When divanadium trioxide (R-3m) (at 4 GPa) is calculated with PBEsol, the change in volume is -9.789 %.
We ran PBEsol on GeSc2Se2Te2 (I-4m2) (at 2 GPa) and found that its change in volume is -3.132 %.